Simulation summary

We ran r²SCAN+rVV10 on C18H18ClFeN (P-1) and found that its formation energy from the elements is -0.01 eV atom⁻¹.
We ran r2SCAN meta-GGA on Mo2LaSbO9 (C2/c) and found that its formation energy from the elements is -2.39 eV atom⁻¹.
When a random alloy of Ga0.625Mo0.375P (F-43m) is calculated with r2SCAN meta-GGA (remark: The cell didn't keep the structure that is given, since its atoms lie 0.36 Å (rms) from their sites, so its values are those of a distorted form), the formation energy from the elements is -0.21 eV atom⁻¹.
We ran r2SCAN meta-GGA on a random alloy of Sr1.5Ba1.5V2O8 (R-3m) and found that its formation energy from the elements is -3.13 eV atom⁻¹.
When a random alloy of Ta0.75Nb1.25O5 (C2/c) is calculated with r2SCAN meta-GGA, the formation energy from the elements is -2.96 eV atom⁻¹.
We ran r²SCAN+rVV10 on calcium bromide iodide (P21/m) and found that its formation energy from the elements is -2.06 eV atom⁻¹.
We ran r2SCAN meta-GGA on a random alloy of Ni0.746Al0.254 (Fm-3m) and found that its formation energy from the elements is -0.29 eV atom⁻¹.
When a random alloy of YSi0.5Co0.5 (Cmcm) is calculated with r2SCAN meta-GGA, the formation energy from the elements is -0.47 eV atom⁻¹.
When a random alloy of La2Sn0.7Zr1.3O7 (Fd-3m) is calculated with r2SCAN meta-GGA, the formation energy from the elements is -3.45 eV atom⁻¹.
When a random alloy of Nb3Sn0.75Rh0.25 (Pm-3n) is calculated with r2SCAN meta-GGA, the formation energy from the elements is -0.24 eV atom⁻¹.
When a random alloy of Ir0.746Rh0.254 (Fm-3m) is calculated with r2SCAN meta-GGA, the formation energy from the elements is -0.02 eV atom⁻¹.
When lithium chlorosulfonate (C2/m) is calculated with r²SCAN+rVV10, the formation energy from the elements is -1.60 eV atom⁻¹.
We ran r2SCAN meta-GGA on Al5C3N (P63/mmc) and found that its formation energy from the elements is -0.49 eV atom⁻¹.
We ran r2SCAN meta-GGA on a random alloy of Y0.75Sc0.25B2 (P6/mmm) and found that its formation energy from the elements is -0.67 eV atom⁻¹.
We ran r²SCAN+rVV10 on a random alloy of Mo0.85Hf0.15Se2 (R3m) and found that its formation energy from the elements is -0.80 eV atom⁻¹.
When SnPtO4 (C2/m) is calculated with r²SCAN+rVV10, the formation energy from the elements is -1.18 eV atom⁻¹.
We ran r²SCAN+rVV10 on a random alloy of Bi0.467As1.533Te3 (R-3m) and found that its formation energy from the elements is -0.04 eV atom⁻¹.
When CuEu (Pnma) is calculated with r2SCAN meta-GGA, the formation energy from the elements is -0.12 eV atom⁻¹.
We ran r2SCAN meta-GGA on a random alloy of Cu2HgGe0.6Sn0.4S4 (I-42m) and found that its formation energy from the elements is -0.38 eV atom⁻¹.
We ran r2SCAN meta-GGA on a random alloy of Ga0.625Fe0.375As (F-43m) and found that its formation energy from the elements is -0.17 eV atom⁻¹.
When a random alloy of Sc0.5Y0.5S (Fm-3m) is calculated with r2SCAN meta-GGA, the formation energy from the elements is -2.16 eV atom⁻¹.
We ran r²SCAN+rVV10 on TlCu2TeCl8 (P-1) and found that its formation energy from the elements is -0.81 eV atom⁻¹.
We ran r²SCAN+rVV10 on RuCoSr2Si2 (P-4m2) and found that its formation energy from the elements is -0.51 eV atom⁻¹.
We ran r²SCAN+rVV10 on a random alloy of CuAlTe1.792Se0.208 (I-42d) and found that its formation energy from the elements is -0.43 eV atom⁻¹.
When Y5S7 (C2/m) is calculated with r2SCAN meta-GGA, the formation energy from the elements is -2.40 eV atom⁻¹.
When Mg2Sn2As3P (C2) is calculated with r²SCAN+rVV10, the formation energy from the elements is -0.40 eV atom⁻¹.
When orthorhombic yttrium orthoferrite (Pnma) is calculated with r²SCAN+U, the formation energy from the elements is -2.87 eV atom⁻¹.
We ran r²SCAN+rVV10 on Sr4Se3 (R-3m) and found that its formation energy from the elements is -2.00 eV atom⁻¹.
When Ti2Bi5O12 (C2/m) is calculated with r2SCAN meta-GGA, the formation energy from the elements is -1.87 eV atom⁻¹.
We ran r2SCAN meta-GGA on a random alloy of CoFeB (I4/mcm) and found that its formation energy from the elements is -0.22 eV atom⁻¹.
We ran r2SCAN meta-GGA on a random alloy of Mg0.5Pd0.5F2 (P42/mnm) and found that its formation energy from the elements is -2.59 eV atom⁻¹.
We ran r2SCAN meta-GGA on a random alloy of GdAl0.375Ga0.625O3 (Pnma) and found that its formation energy from the elements is -3.17 eV atom⁻¹.